Simulation summary

Compound, Space group, Case, Functional, Remark, E_f [eV/atom]
tetragonal Y2NiN2, I4/mmm, -, MACE-MPA-0 (machine-learned potential), -, -1.31
monoclinic ZrPtSe2Te2, Cm, -, r²SCAN, doubtful: it includes the strain energy of another functional's geometry, -0.84
cubic LiTaCoAl, F-43m, -, r²SCAN, -, -0.31
tetragonal Al2SiTe, I-42d, -, WC, -, -0.11
rhombohedral Ca2LuSbO6, R-3, -, MACE-MPA-0 (machine-learned potential), -, -2.88
Ba2GaSnAs, P21/m, -, r2SCAN+SOC, doubtful: it includes the strain energy of another functional's geometry, -0.93
PbCd3Se4, Pm, -, N12, doubtful: it includes the strain energy of another functional's geometry, -0.44
cubic MgLa2Al, Fm-3m, -, r²SCAN, -, -0.28
CsMoO3, P21/m, -, HSE, doubtful: it includes the strain energy of another functional's geometry, -2.07
Al8N4As3P, Cm, -, SevenNet-l3i5 (machine-learned potential), -, -0.65
tetragonal Bi2O2BrI, P4mm, "2D sheet, 1L nanosheet", rVV10, -, -1.25
rhombohedral Ca4MgIn3, R-3m, -, r2SCAN+SOC, doubtful: it includes the strain energy of another functional's geometry, -0.48
orthorhombic NiPdSn8, C222, -, r²SCAN, -, -0.08
tetragonal Sc6AlN7, I4/mmm, -, r²SCAN, -, -2.03
monoclinic RuAsTe, P2_1/c, -, GGA-PBEsol, -, -0.44
tetragonal Zr4Ag, I4/mmm, -, MS-PBEl, doubtful: it includes the strain energy of another functional's geometry, -0.07
V5Al, Cmmm, -, r²SCAN, -, -0.13
KGeF2Cl, P21/m, -, SevenNet-l3i5 (machine-learned potential), -, -2.14
monoclinic Mg2AlIn3Te8, C2, -, PET-OMAD-S (machine-learned potential), -, -0.44
hexagonal MgLaPd, P-62m, -, rev-vdW-DF2, doubtful: it includes the strain energy of another functional's geometry, -0.65
cubic SnPo, F-43m, -, DFT-LDA, -, 0.21
rhombohedral Zn2In2O5, R3m, -, HSE, -, -1.51
CaLa2Pd, Pnma, -, HSE, doubtful: it includes the strain energy of another functional's geometry, -0.46
tetragonal Ti5Rh4Pd, P4/mmm, -, SOGGA, doubtful: it includes the strain energy of another functional's geometry, -0.68
ZrIr2Zn, Fm-3m, -, GGA-PBEsol, -, -0.63
hexagonal KSrSb, P6_3/mmc, -, r²SCAN, -, -0.98
monoclinic MgAu8Al2, C2/m, -, r²SCAN, doubtful: it includes the strain energy of another functional's geometry, -0.32
orthorhombic Ca3Pd2Au, Cmmm, -, MS-B86bl, doubtful: it includes the strain energy of another functional's geometry, -0.63
tetragonal CdZn2SeTe2, I-4m2, -, r2SCAN+D4, -, -0.60
monoclinic AuRhGeSeS3, C2/m, -, MACE-MPA-0 (machine-learned potential), -, -0.27
LaInO3, Imma, -, HSE, -, -2.62
orthorhombic MgSn2Sb2, Cmc2_1, -, DFT-LDA, doubtful: it includes the strain energy of another functional's geometry, -0.06